{"formula": "α-cristobalite SiO2(101) with 4.9 single silanols per nm²", "case": "reaction Si-O-H* + SiCl4 → Si-O-SiCl3* + HCl (next cycle's ligand exchange; following O-H* + SiCl4 → O-SiCl3* + HCl and then O-SiCl3* + H2O → O-SiCl2(OH)* + HCl and then O-SiCl2(OH)* + H2O → O-SiCl(OH)2* + HCl and then O-SiCl(OH)2* + H2O → O-Si(OH)3* + HCl; the grafted Si is bonded to one O of the surface), 1.63 nm² cell", "xc": "HSE06-D3(BJ)//r2SCAN+rVV10", "remark": "r2SCAN+rVV10 missed its lab check on barriers; a higher saddle may lie on the way", "reaction barrier with respect to the adsorbed initial state [eV]": 0.92, "E_TS relative to the separated reactants [eV]": 0.38, "ΔE‡_rev (adsorbed products → TS) [eV]": 1.00, "effective activation barrier E_eff (maximum height of any state above any preceding state, desorption included) [eV]": 0.92}